Calculated properties

Compound	Space group	Theory	Result
LaMg2Au2Zn2	R-3m	DFT-r2SCAN	unscreened plasma energy of free electrons 5.30 eV; least unscreened plasma energy over polarisations 4.23 eV; lowest plasmon 11.11 eV; plasmonic quality −ε1/ε2 at 633 nm 0.49; sunlight absorbed by an opaque piece 35 %; daylight through a 10 nm film 37 %
Cu4Dy4K2Se9	C2/m	DFT-r2SCAN	electrons per atom (filled shells, K 3p) 6.0; band centre from the valence band top (filled shells, K 3p) -14.08 eV; electrons per atom (filled shells, Dy 5d) 1.9; electrons per atom (filled shells, Cu 3d) 9.8; band centre from the valence band top (filled shells, Cu 3d) -2.00 eV; electrons per atom (filled shells, Se 4p) 4.8
Sn4AuNi	P21/c	DFT-r2SCAN	interband ε2 (3 eV) 14; interband ε2 (5 eV) 4.9
Mg2ZrNbN4	P2/m	DFT-r2SCAN	volume 10.9 Å³ per atom
C10H7BrN2O2	P-1	r2SCAN+rVV10	bulk over shear modulus 2.67; longitudinal sound speed 3.10 km/s; transverse sound speed 1.55 km/s; mean sound speed 1.74 km/s; Debye temperature 236 K; minimum lattice thermal conductivity 0.72 W/(m K)
C6H16Cl2CuN8O2S2	P21/c	r2SCAN+rVV10	electrons per atom (filled shells, Cu 3d) 9.4; band centre from the valence band top (filled shells, Cu 3d) -2.26 eV; electrons per atom (filled shells, C 2p) 2.5; band centre from the valence band top (filled shells, C 2p) -5.76 eV; electrons per atom (filled shells, O 2p) 5.0; band centre from the valence band top (filled shells, O 2p) -4.43 eV
GaZn2Zr2	P4/mbm	DFT-r2SCAN	electrons per atom (filled shells, Ga 4p) 3.0; band centre from the Fermi level (filled shells, Ga 4p) -2.88 eV
V2HfSr3O9	C2	r2SCAN+U	mean Bader charge (Sr) 1.63 e; mean Bader charge (Hf) 2.64 e; mean Bader charge (V) 2.22 e; mean Bader charge (O) -1.33 e